Computed values

Na3Y3IrO8 (R-3m) was studied in r²SCAN, where its magnitude of m$_s$(Ir) with SOC equals 0.08 Bohr magnetons.